Calculated properties

## Na₂Y₃AgSe₆ (C2/m)
r2SCAN+rVV10 results
V/N: 24.6 Å³ per atom

## Sc(NH₃)Br₃ (P1̄)
r2SCAN+rVV10 results
bulk modulus B: 14 GPa

## Mg4Pt3Zn (I4/mmm)
r2SCAN results
mean Mg Bader volume: 5.3 Å³
mean Pt Bader volume: 28.5 Å³
mean Zn Bader volume: 19.6 Å³

## Ag₅(BF₄)F₄ (I4̄)
r2SCAN results
m_e* (∥ ab): 0.56 mₑ
electron effective mass m_e* along the c direction: 0.47 mₑ

## NaEuCu2F8 (I422)
r2SCAN results
N_v at room temperature: 7.2e+20 per cm³
splitting between the top valence band and the next same-spin band: 0.00 eV
absolute VBM↑–VBM↓ separation: 0.12 eV

## RbTlCaCl₄ (I4mm)
r2SCAN+rVV10 shifted to the HSE06 gap results
static refractive index n(0): 1.72
high-frequency dielectric constant ε_∞: 2.96
index of refraction at 589 nm: 1.75
optical birefringence (λ → ∞): 0.032
birefringence Δn at 589 nm: 0.034
constringence: 32

## RbCa2NpO6 (R3)
r2SCAN results
average Rb Bader charge: 0.85 e
average Ca Bader charge: 1.61 e
average Np Bader charge: 2.87 e
average O Bader charge: -1.16 e

## C₁₆H₁₈O₂ (C2/c)
r2SCAN+rVV10 results
energy spacing of the two uppermost valence bands: 0.00 eV